Calculated properties

molybdenum vanadium sulfide (Mo3VS8) (space group P-6m2), at 3 GPa by r2SCAN+rVV10 => density of states within about 0.4 eV of the Fermi level 0.106 states/eV per atom, spin polarisation near the Fermi level -49.41 %, largest spin moment on one atom 0.927 μB
Y6IrS12 (space group R-3) by DFT-PBEsol => density of states within about 0.4 eV of the Fermi level 0.711 states/eV per atom, spin polarisation near the Fermi level -5.84 %
calcium chromium oxide (Ca2CrO4) (space group I4/mmm), spins alternating (110) planes by DFT (r2SCAN) => density of states within about 0.4 eV of the Fermi level 0.481 states/eV per atom, largest spin moment on one atom 1.847 μB
Ca4Ir2PdPtN4 (space group Fmmm) by v2-sregTM => density of states within about 0.4 eV of the Fermi level 0.353 states/eV per atom
Fe2CoPt3 intermetallic (space group Cmmm), at 10 GPa by DFT (r2SCAN) => density of states within about 0.4 eV of the Fermi level 0.622 states/eV per atom, spin polarisation near the Fermi level -51.71 %, largest spin moment on one atom 3.268 μB
Hf7AlC2N2 (space group Pmm2), at 8 GPa by BEEF-vdW => density of states within about 0.4 eV of the Fermi level 0.482 states/eV per atom
Ba6Re2N6O (space group R-3), -0.8% biaxial strain in the (0001) plane by SOGGA => density of states within about 0.4 eV of the Fermi level 0.552 states/eV per atom, largest spin moment on one atom 0.000 μB
MnAl2 intermetallic (space group P4/mmm), spins 120° spiral by DFT-PBEsol => density of states within about 0.4 eV of the Fermi level 0.779 states/eV per atom
zirconium palladium nickel arsenide (Zr3PdNi3As4) (space group Pm) by DFT-PBEsol => density of states within about 0.4 eV of the Fermi level 0.390 states/eV per atom
Pd9InSn2 intermetallic (space group P4/mmm), on the lattice of Ni9InSn2 by DFT-PBEsol => density of states within about 0.4 eV of the Fermi level 0.465 states/eV per atom
La5Zn2Sn intermetallic (space group I4/mcm) by r2SCAN+D3(BJ)+SOC => density of states within about 0.4 eV of the Fermi level 1.075 states/eV per atom
Mn3Co intermetallic (space group P-4m2) by DFT-PBEsol => density of states within about 0.4 eV of the Fermi level 1.252 states/eV per atom, largest spin moment on one atom 0.971 μB
iridium oxide (IrO2) (space group Pa-3) by DFT (r2SCAN) => density of states within about 0.4 eV of the Fermi level 0.621 states/eV per atom
PtCu15 (space group P-6m2) by hybrid DFT (HSE06) => density of states within about 0.4 eV of the Fermi level 0.266 states/eV per atom
TaNbVWTe8 (space group Cm), +1.5% biaxial strain in the (100) plane by hybrid DFT (HSE06) => density of states within about 0.4 eV of the Fermi level 0.239 states/eV per atom, spin polarisation near the Fermi level -1.81 %, largest spin moment on one atom 1.940 μB
C16H8Br8GaS4Se8 (space group C2/c), -0.5% uniaxial strain along [001] by r2SCAN+D3(BJ) => density of states within about 0.4 eV of the Fermi level 0.069 states/eV per atom